Formula, Space group, Theory, Distance to the next valence band of its spin [eV]
VPaFe2O8, "I-4m2, No. 119", r²SCAN+U, 0.00
Cu3OF5, "P-1, No. 2", r2SCAN meta-GGA, 0.00
SrCaNi(PO4)2, P-1, r²SCAN+U, 0.03
KGe2V3O9, "P63/mmc, No. 194", r²SCAN+U, 0.00